Calculated properties

InGaZnO4 (amorphous, low density, 5.53 g/cm³), In atom (bonded to 6 O; 3.68 Å from the defect) at an O vacancy holding two H (charge 0; as two H on metals; the missing O was bonded to 3 In and 1 Ga; nearest metals Ga at 1.9 Å, In at 2.3 Å, In at 2.4 Å, In at 2.8 Å and In at 3.6 Å) / r2SCAN meta-GGA (remark: such values missed their lab check, which had only other elements; a learned potential made the glass; includes a lasting rearrangement of the glass) / ¹¹⁵In quadrupolar coupling constant C_Q -202 MHz / asymmetry parameter η of the electric field gradient tensor 0.54